Computed values

The (10-10) facet of trigonal Mg1 S3 Sr2 (P-3m1) (film 7.0 angstroms in thickness) was studied in TASK, where its ionization energy equals 4.85 eV.